DFT results

(NH4)2CrF5·6H2O (No. 165) by r²SCAN+U+rVV10 → n-type DOS effective mass 13 m_0, electron effective density of states (Nc) at 300 K 1.2e+21 cm^-3, energy of the next same-spin conduction band above the lowest conduction band 0.00 eV, energy of the opposite-spin conduction band minimum above the CBM 0.39 eV, mh 14 m_0, mdh* 14 m_0
Zr3VZn8 (R3m) by r²SCAN → g(EF) 0.35 per eV per atom
Pr7C3Br10 (No. 2) by HSE06 (remark: 4f levels left out) → computed bandgap energy 0.00 eV
Ba2PdAuSb2 (No. 187) by r²SCAN+rVV10 → modulus of rigidity (G) 27.3 GPa, modulus of elasticity 70.6 GPa, Poisson's ratio (μ) 0.29, mass density 7.52 g cm⁻³, bulk modulus under hydrostatic loading 53.4 GPa, A^U 0.28
Sc4MgRh (No. 216) by r²SCAN → Sc–Rh nearest-neighbor distance 2.64 Å, first-neighbor distance r(Mg–Mg) 2.96 Å, Sc–Mg nearest-neighbor distance 3.08 Å
Ag4Sb3Se8 (No. 166) by r²SCAN+rVV10 → lightness in the CIE L*a*b* color space 67, a* value 0.00, CIE 1976 b* coordinate -6, C* (CIELAB color) 6
ZnGaAlSe4 (No. 82) by r²SCAN → ΔE_hull 2 meV/atom, crystal binding energy relative to isolated atoms 3.45 eV/atom, mass density 4.69 g cm⁻³
SrCaSn2Te4 (No. 10) by r²SCAN+rVV10 → B/G 1.68, speed of longitudinal sound waves 3.73 km/s, transverse sound velocity 2.15 km/s, average sound velocity 2.39 km/s, Debye temperature θD 220 K, κph,min 0.43 W/(m·K)